At the DFT (PBEsol) level, V_Br⁰ (site 2 of 3) in Br₆Li₂MnTl in P-1 (30-atom cell, from the pure elements) shows an E_form of 1.1 eV.